Ge7Si4C in Cm, neutral Ge-on-Si antisite (site 4 of 4), 36-atom cell, from the pure elements / DFT (PBEsol) / formation enthalpy 0.0 eV
tetragonal In<sub>9</sub>Sn<sub>2</sub>Bi in P4/mmm, tetragonal, neutral carbon interstitial (C<sub>i</sub>), 24-atom supercell, referenced to the pure elements / r2SCAN+D3(BJ)-ATM (remark: doubtful: the cells may differ in a second way, such as a distortion that only some of them made, so their differences needn't come from the stated change) / formation enthalpy 2.7 eV
cubic MnRuNiAl in F-43m, cubic, neutral nickel-site vacancy (V<sub>Ni</sub>), 32-atom supercell, referenced to the pure elements / PET-OMat-S (machine-learned potential) / formation enthalpy 1.8 eV
triclinic Sr<sub>3</sub>Pd<sub>3</sub>Si in P-1, triclinic, neutral silicon self-interstitial (Si<sub>i</sub>), 28-atom supercell, referenced to the pure elements / r2SCAN+D3(BJ)-ATM / formation enthalpy 0.6 eV
orthorhombic In<sub>4</sub>Al<sub>3</sub>As<sub>4</sub>Sb<sub>3</sub> in Imm2, orthorhombic, neutral arsenic-site vacancy (V<sub>As</sub>) (site 4 of 4), 28-atom supercell, referenced to the pure elements / PBEsol+D3 (remark: doubtful: it includes the strain energy of another functional's geometry) / formation enthalpy 2.6 eV
rhombohedral B<sub>5</sub>PAs<sub>3</sub>Sb in R3m, rhombohedral, neutral boron-site vacancy (V<sub>B</sub>) (next to 1 As and 3 Sb), 40-atom supercell, referenced to the pure elements / DFT (PBEsol) / formation enthalpy 0.1 eV
TiV2WSi8 in P2, neutral Si vacancy (site 1 of 8), 36-atom cell, from the pure elements / SOGGA (remark: doubtful: it includes the strain energy of another functional's geometry) / formation enthalpy 2.3 eV
hexagonal AuCu<sub>6</sub>In in P-6m2, hexagonal, neutral copper-site vacancy (V<sub>Cu</sub>) (site 2 of 2), 24-atom supercell, referenced to the pure elements / PET-MAD-S 1.6 (machine-learned potential) / formation enthalpy 0.7 eV
tetragonal NiAu<sub>2</sub>In in P4/mmm, tetragonal, neutral nickel on the indium site (Ni<sub>In</sub>), 32-atom supercell, referenced to the pure elements / r2SCAN+rVV10 / formation enthalpy 0.9 eV
hexagonal CdZn<sub>2</sub>S<sub>2</sub>Se in P6<sub>3</sub>mc, hexagonal, neutral selenium-site vacancy (V<sub>Se</sub>), 48-atom supercell, referenced to the pure elements / r2SCAN+D4 / formation enthalpy 3.7 eV
orthorhombic WMoRu<sub>5</sub>Co in Amm2, orthorhombic, neutral ruthenium-site vacancy (V<sub>Ru</sub>) (site 1 of 3), 32-atom supercell, referenced to the pure elements / PET-OMat-S (machine-learned potential) / formation enthalpy 2.5 eV
tetragonal Rb<sub>2</sub>WClBr<sub>5</sub> in I4mm, tetragonal, neutral bromine-site vacancy (V<sub>Br</sub>) (site 1 of 2), 36-atom supercell, referenced to the pure elements / r2SCAN+SOC (remark: doubtful: a missing or small moment may come from starting with too little spin, or none) / formation enthalpy 2.6 eV
orthorhombic Ga<sub>5</sub>AlN<sub>6</sub> in Pmm2, orthorhombic, neutral gallium-site vacancy (V<sub>Ga</sub>) (site 2 of 3), 48-atom supercell, referenced to the pure elements / SevenNet-l3i5+D3(BJ) (machine-learned potential) / formation enthalpy 7.3 eV
tetragonal Cs<sub>2</sub>Lu<sub>2</sub>Bi<sub>2</sub>S in I4/mmm, tetragonal, neutral bismuth-site vacancy (V<sub>Bi</sub>), 35-atom supercell, referenced to the pure elements / r2SCAN+SOC / formation enthalpy 2.7 eV
triclinic InAl<sub>5</sub>As<sub>6</sub> in P1, triclinic, neutral aluminum-site vacancy (V<sub>Al</sub>) (site 3 of 3), 36-atom supercell, referenced to the pure elements / r2SCAN+D3(BJ) (remark: doubtful: it includes the strain energy of another functional's geometry) / formation enthalpy 4.7 eV
Zr2TiS2Se4 in P3m1, neutral F interstitial, 36-atom cell, from the pure elements / SOGGA (remark: doubtful: it includes the strain energy of another functional's geometry) / formation enthalpy -2.1 eV